Simulation summary

- Ti3Co (Cmcm): r2SCAN meta-GGA mean Bader basin volume (Ti) 13.9 Å³, mean Bader basin volume (Co) 19.8 Å³
- Ta2Pt9Cu (P4/mmm, no. 123): r2SCAN meta-GGA mean Bader basin volume (Ta) 11.6 Å³, mean Bader basin volume (Pt) 16.6 Å³, mean Bader basin volume (Cu) 10.6 Å³
- MgS (P4_2/mnm, no. 136): r2SCAN meta-GGA mean Bader basin volume (Mg) 6.4 Å³, mean Bader basin volume (S) 40.9 Å³
- Mg2RuIrSn4 (Amm2): r2SCAN meta-GGA mean Bader basin volume (Mg) 7.1 Å³, mean Bader basin volume (Ru) 25.4 Å³, mean Bader basin volume (Ir) 28.7 Å³, mean Bader basin volume (Sn) 23.7 Å³
- LaTiIr2Al (I-4m2, no. 119): r2SCAN meta-GGA mean Bader basin volume (La) 20.7 Å³, mean Bader basin volume (Ti) 10.5 Å³, mean Bader basin volume (Ir) 29.3 Å³, mean Bader basin volume (Al) 7.0 Å³
- Sn6PoSe5 (C2/m, no. 12): r²SCAN+rVV10 mean Bader basin volume (Sn) 24.3 Å³, mean Bader basin volume (Po) 37.5 Å³, mean Bader basin volume (Se) 30.4 Å³
- LaPd2In2 (I4/mmm, no. 139): r2SCAN meta-GGA mean Bader basin volume (La) 23.7 Å³, mean Bader basin volume (Pd) 23.9 Å³, mean Bader basin volume (In) 21.1 Å³
- Sc2Zn7 (Cmcm, no. 63): r2SCAN meta-GGA mean Bader basin volume (Sc) 12.0 Å³, mean Bader basin volume (Zn) 16.7 Å³